First-principles data

Calculations on Co₂LaB₂ (I4/mmm) with r²SCAN yield a density of electronic states g(E) within roughly 0.2 eV on either side of the Fermi level of 0.409 states/eV per atom, a directionally averaged bare plasma frequency of 3.822 eV, an intraband plasma frequency ωp (E ∥ ab) of 3.581 eV, a Drude plasma energy ħω_p along the c axis of 4.264 eV, an orientation-averaged ρλ product of 14.71 10⁻¹⁶ Ω m² and a (ρλ)_ab of 16.49 10⁻¹⁶ Ω m². With PBEsol, we obtain for Ga3Al2N4P (R3m) a density of electronic states g(E) within roughly 0.2 eV on either side of the Fermi level of 0.066 states/eV per atom. Calculations on W5Mo4 (I4/mmm) (-3% biaxial strain in the (100) plane, other dimensions held) with PBEsol yield a density of electronic states g(E) within roughly 0.2 eV on either side of the Fermi level of 0.520 states/eV per atom, a strain-induced change in total energy of 68.31 meV/atom and an average in-plane stress (σxx + σyy)/2 (tensile > 0) of -25.05 GPa. Calculations on Ga₂CdNb (P4/mmm) (in the HfCdGa₂ lattice) with MS2 yield a density of electronic states g(E) within roughly 0.2 eV on either side of the Fermi level of 0.587 states/eV per atom and an avg. Fermi velocity vF of 4.625 10⁵ m/s.